DFT results

PET-OMAD-S (machine-learned potential) run on TiSi₂TaC₄ (P3m1, #156), +1.6% biaxial strain in the (11-20) plane finished: total energy per atom referenced to zero strain = 7.421 meV per atom, average in-plane stress (tensile positive) = 6.140 GPa
DFT (PBEsol) run on AlH3 (R-3c), -2.4% biaxial strain in the (0001) plane, other dimensions held finished: total energy per atom referenced to zero strain = 3.269 meV per atom, average in-plane stress (tensile positive) = -2.297 GPa
PET-OMAD-S (machine-learned potential) run on CoNiSi₄ (R3̄m, #166), -2.4% biaxial strain in the (11-20) plane, other dimensions held finished: total energy per atom referenced to zero strain = 19.58 meV per atom, average in-plane stress (tensile positive) = -10.60 GPa
r2SCAN meta-GGA run on Cd₂HgS₂Se (P3m1, #156), +1.6% biaxial strain in the (0001) plane finished: total energy per atom referenced to zero strain = 3.585 meV per atom, average in-plane stress (tensile positive) = 1.436 GPa